DFT results

YAG (Y3Al5O12) in Ia-3d | DFT-PBEsol | top Γ-point phonon frequency ν_max with the long-range dipole-dipole (LO-TO) correction: 847 1/cm
ZnCr2O4 in Fd-3m | revPBE+D3 | top Γ-point phonon frequency ν_max with the long-range dipole-dipole (LO-TO) correction: 665 1/cm
CInTi2 MAX phase | DFT-r2SCAN (remark: the same as without the splitting, since it is a metal in r²SCAN) | top Γ-point phonon frequency ν_max with the long-range dipole-dipole (LO-TO) correction: 632 1/cm
tetragonal neodymium vanadate | DFT (LDA) | top Γ-point phonon frequency ν_max with the long-range dipole-dipole (LO-TO) correction: 961 1/cm
BiCu3S3 in P212121 | DFT (LDA) (remark: it relaxed far from the starting structure) | top Γ-point phonon frequency ν_max with the long-range dipole-dipole (LO-TO) correction: 372 1/cm
orthorhombic YFeO3 in Pnma | PBEsol+U, on the crystal relaxed again in that, with a U of 3.5 eV on Fe | top Γ-point phonon frequency ν_max with the long-range dipole-dipole (LO-TO) correction: 627 1/cm
tetragonal copper iron sulfide (CuFeS2) in I-42d, #122 | PBEsol+U, on the crystal relaxed again in that, with a U of 3.5 eV on Fe | top Γ-point phonon frequency ν_max with the long-range dipole-dipole (LO-TO) correction: 372 1/cm
rutile MgF2 in P42/mnm | r2SCAN+D4 | top Γ-point phonon frequency ν_max with the long-range dipole-dipole (LO-TO) correction: 629 1/cm
cubic gallium nitride | B3LYP | top Γ-point phonon frequency ν_max with the long-range dipole-dipole (LO-TO) correction: 730 1/cm | wavenumber of the LO mode at the zone centre: 730 1/cm [experiment: zone-centre LO phonon 740 cm⁻¹ (cubic, Raman scattering)]
2H-tungsten diselenide | HSE06+D3 | top Γ-point phonon frequency ν_max with the long-range dipole-dipole (LO-TO) correction: 329 1/cm
zinc-blende CuCl in F-43m | DFT-PBEsol | top Γ-point phonon frequency ν_max with the long-range dipole-dipole (LO-TO) correction: 200 1/cm | wavenumber of the LO mode at the zone centre: 200 1/cm [experiment: zone-centre LO phonon 220 cm⁻¹]
chalcopyrite ZnSnP2 in I-42d | DFT-PBE | top Γ-point phonon frequency ν_max with the long-range dipole-dipole (LO-TO) correction: 340 1/cm
hexagonal beryllium (Be) in P63/mmc, #194 | r2SCAN, harmonic (remark: the same as without the splitting, since it has no polar mode) | top Γ-point phonon frequency ν_max with the long-range dipole-dipole (LO-TO) correction: 709 1/cm
TmPO4 in I41/amd | DFT-PBEsol | top Γ-point phonon frequency ν_max with the long-range dipole-dipole (LO-TO) correction: 1169 1/cm
CsCl-type TlBr in Pm-3m | revPBE | top Γ-point phonon frequency ν_max with the long-range dipole-dipole (LO-TO) correction: 92.3 1/cm | wavenumber of the LO mode at the zone centre: 92.3 1/cm [experiment: zone-centre LO phonon 101 cm⁻¹ (infrared reflectivity oscillator fit)]
magnesium oxide (MgO) | r2SCANh | top Γ-point phonon frequency ν_max with the long-range dipole-dipole (LO-TO) correction: 731 1/cm | wavenumber of the LO mode at the zone centre: 731 1/cm [experiment: zone-centre LO phonon 743 cm⁻¹]